When the band of the Si-O stretch of OH bonded to Si (mixed with the motion of the slab's own bonds; the lower in wavenumber of 2 such; one mode per cell) at the reacting site before the step O-HfI3* + H2O → O-HfI2(OH)* + HI (earlier: HfI4 binds at O-H and loses I as HI) on alpha-cristobalite SiO₂ (101) surface carrying 4.9 × 10¹⁴ single silanols/cm² (1.6 nm² per periodic cell) is calculated with r2SCAN+rVV10, the average length of the stretching bonds is 1.634 Å, the Cartesian interatomic force constant along the bond is 25.0 eV/Å² and the assigned motion's contribution to the vibrational band is 64 %.